Within DFT-PBE, a neutral Sn vacancy (VSn) in ζ′-Au₅Sn (24 atoms/cell) (remark: doubtful) is found to have a N(E) within ~0.4 eV of EF of 0.359 states/eV per atom.

Pd2Ni3Ir3Si8 (space group Cm) was studied in DFT-PBEsol, where its N(E) within ~0.4 eV of EF equals 0.262 states/eV per atom and its energy relative to the composition-weighted average of PdNi₃Si₄ and PdIr₃Si₄ in their Pm forms equals -7.472 meV per atom.

Within DFT-r2SCAN, famatinite-type Cu₃SbSe₄ is found to have a N(E) within ~0.4 eV of EF of 0.339 states/eV per atom.

Within DFT-r2SCAN, a neutral Cu vacancy (VCu) in trigonal Pt₂CuAl₆ (space group P-3m1) (36 atoms/cell) (remark: doubtful) is found to have a N(E) within ~0.4 eV of EF of 0.317 states/eV per atom.